We ran r2SCAN meta-GGA on an In atom (neighbours O at 2.06, 2.10, 2.13, 2.16 and 2.33 Å; nearest metal Zn at 2.98 Å; 4.39 Å from the defect) at an O vacancy holding one H (charge 0; as H on metal; the missing O was bonded to 1 In, 1 Ga and 1 Zn; nearest metals Ga at 1.7 Å, Zn at 1.9 Å, Zn at 2.9 Å, In at 3.1 Å and In at 3.6 Å) in amorphous InGaZnO₄ with a low mass density of 5.24 g cm⁻³ (remark: a learned potential made the glass; it may ionize in a larger cell) and found that its s-like net spin within the atom's PAW radius is 0.011 electrons, its p-orbital spin population in the atom's PAW sphere is 0.003 electrons and its d-projected spin population within the atomic PAW sphere is 0.001 electrons.